Calculated properties

NpPd5Al2 (I4/mmm) / r²SCAN / largest on-site spin moment (sphere-integrated) 3.63 μB